DFT results

According to HISS, interstitial O near the interface of SiO2 with the ±c faces of 4H-SiC (d = 0.6 Å into a-SiO2, interface 2 (4H-SiC C face, (000-1)), 2Si bonded at charge 0, 2Si bonded at charge -2) (remark: one site in one model; shallow levels aren't counted; includes a wider rearrangement of the stack; its rebonding leaves an atom further out short of a bond; the defect moves or rebonds away from this site) has an equilibrium charge state for E_F = E_VBM of 4H-SiC of 0.00 e and a q(E_F = E_C), 4H-SiC of -2 e.